Calculated properties

1. ZnB4N4 (P-3m1): r2SCAN+rVV10 volume 10 Å^3/atom